First-principles data

According to PET-OMAD-S (machine-learned potential), monoclinic Zr3Sc5Pb8 (space group Cm, monoclinic) has a bulk modulus B of 73 GPa.
At the MACE-MPA-0 (machine-learned potential) level, trigonal PtCu2Al2 (space group P3m1, trigonal) shows a c44 of 45.24 GPa, an isotropic Poisson ratio (VRH) of 0.312, a longitudinal wave speed cL in a polycrystal of 4.846 km s⁻¹, a polycrystalline transverse sound velocity of 2.530 km s⁻¹ and a Debye characteristic temperature from elastic data of 341.1 K.
At the r2SCAN level, monoclinic Na2LaYTe2S2 (space group P2/m, monoclinic) (remark: doubtful: the cell and its end members may not have kept one structure) shows an excess enthalpy over a mechanical mixture of P2/m Na2LaYS4 and P2/m Na2LaYTe4 of 78.13 meV atom⁻¹.
At the TPSS level, a neutral Te vacancy in CsCl-type barium monotelluride (32-atom cell, Ba-rich) (remark: doubtful: it includes the strain energy of another functional's geometry) shows a formation enthalpy of -0.01 eV.
According to r2SCAN, orthorhombic In5Al2N2P5 (space group Imm2, orthorhombic) has a lattice parameter a of 3.865 Å, a length of lattice vector b of 3.942 Å and a unit-cell edge length c of 38.17 Å.
According to HSE12, a (001)-oriented surface of monoclinic LaBiO4 (space group C2/c, monoclinic) (8.3 Å film) has an ionization energy of 7.05 eV.
At the SevenNet-0 (machine-learned potential) level, V6Fe7 (space group R-3m) shows a lowest zone-center optical phonon frequency (negative if imaginary) of 78.82 cm-1.
At the r2SCAN level, a neutral N vacancy in tetragonal Mg2YSnN (space group P4/mmm, tetragonal) (30-atom cell) shows an electronic density of states near the Fermi level (within about 0.4 eV) of 0.181 states/eV per atom.
At the PBEsol level, a neutral Au vacancy (10-fold site) in tetragonal MgAu5Bi (space group P4/mmm, tetragonal) (28-atom cell) shows an electronic density of states near the Fermi level (within about 0.4 eV) of 0.375 states/eV per atom.
According to PBEsol, a neutral Al vacancy in BaZn2Al (space group R-3m) (32-atom cell) has an electronic density of states near the Fermi level (within about 0.4 eV) of 0.648 states/eV per atom.
According to HSE06, a Re dopant on a Nb site in fergusonite lanthanum orthoniobate (1 in 4) (remark: doubtful: the result may have an error that comes from the set-up or the analysis) has a maximum local spin moment of 1.004 μ_B.
At the mBEEF level, Nb7B6S (space group P-1) (far pair) (remark: doubtful: it includes the strain energy of another functional's geometry) shows a pair interaction energy E_int (negative values indicate attraction) of 0.150 eV.
According to SevenNet-0 (machine-learned potential), orthorhombic MgGaAlO4 (space group Imma, orthorhombic) has a volume per atom of 10.2 A^3/atom.
At the PET-OMat-S (machine-learned potential) level, monoclinic NaLa2TlSeS3 (space group Pm, monoclinic) shows a volume per atom of 29.0 A^3/atom.
According to vdW-DF-cx, a Si dopant on a Bi site in monoclinic KBiO2 (space group C2/c, monoclinic) (1 in 8) (remark: doubtful: it includes the strain energy of another functional's geometry) has a substitutional energy of -2.77 eV.
At the HSE06+D3(BJ) level, a Ti dopant on a Hf site (site 1 of 2) in monoclinic Hf2ZrVSe8 (space group P2/m, monoclinic) (1 in 4) shows a total magnetization of the cell of 2.437 μ_B and a maximum local spin moment of 1.622 μ_B.
According to MGGAC, monoclinic PoHgSe2 (space group C2/m, monoclinic) has a hole effective mass mh* harmonically averaged over directions of 0.586 m_e.
According to PBEsol+DMFT, a (110)-oriented surface of cubic ZrRhAs (space group F-43m, cubic) (4.3 Å film) has a largest long-lived d-shell local moment in the paramagnetic state of 0.024 μ_B and a maximum instantaneous local moment of a d shell of 1.199 μ_B.
According to MACE-MPA-0 (machine-learned potential), CaH2PbO2Br2 (space group Cm) has a lowest zone-center optical phonon frequency (negative if imaginary) of 46.64 cm-1.
According to r2SCAN-L, tetragonal Sc4Ru3Pd (space group P4/mmm, tetragonal) has an electronic density of states near the Fermi level (within about 0.4 eV) of 0.570 states/eV per atom.
At the PBEsol+U level, a (001) surface slab of neodymium monotelluride (NdTe) (about 10 Å thick) (remark: doubtful: the run may have ended in a false, metastable or unconverged electronic or spin state) shows an electronic density of states near the Fermi level (within about 0.2 eV) of 1.369 states/eV per atom, a near-EF spin polarization of 90.88 % and a maximum local spin moment of 3.723 μ_B.
According to HSE03, an Al dopant on a Ni site in orthorhombic Ti3Ni (space group Imm2, orthorhombic) (20% Al) has an electronic density of states near the Fermi level (within about 0.4 eV) of 0.805 states/eV per atom.
According to SOGGA, a Zn dopant on a Li site in rhombohedral lithium hexafluorotantalate (LiTaF6) (space group R-3, rhombohedral) (1 in 4) has a total magnetization of the cell of 1 μ_B and a maximum local spin moment of 0.247 μ_B.
According to MS1, a (11-20) surface slab of RuAgCu2 (about 8 Å thick) has a magnetic moment of 0.14 μB per atom.
At the r2SCAN level, a Ge dopant on a N site in tetragonal LiCa2NSe (space group P4/mmm, tetragonal) (1 in 8) shows a substitutional energy of 4.22 eV.
At the DD-RSH-CAM level, orthorhombic Ca4N2Se (space group Cmcm, orthorhombic) shows a calculated largest gap near EF of 1.930 eV and a calculated energy gap between occupied and unoccupied states of 1.930 eV.
According to r2SCAN, a (100)-oriented surface of orthorhombic InGa3AlP5 (space group Imm2, orthorhombic) (5.9 Å film) has an electron affinity of 4.96 eV.
At the r2SCAN level, the (100) surface of CsSbF4 (space group C2) (11.3 Å film) shows a specific surface energy of 0.12 J/m^2.
At the PBEsol level, a neutral Cr vacancy in Cr2Ru (space group Fd-3m) (24-atom cell, Ru-rich) shows a formation enthalpy of 1.75 eV.
At the HISS level, a (010)-oriented surface of orthorhombic CaNi2P4 (space group Fddd, orthorhombic) (11.5 Å film) shows a calculated bandgap energy of 0.00 eV.
At the r2SCAN+D3(BJ) level, 1T-PtSe2 (space group P-3m1) shows an electronic density of states near the Fermi level (within about 0.4 eV) of 0.222 states/eV per atom.
At the PBEsol level, the neutral H interstitial in orthorhombic MgTa2N4 (space group Cmcm, orthorhombic) (42-atom cell, from the pure elements) shows a formation enthalpy of -0.22 eV.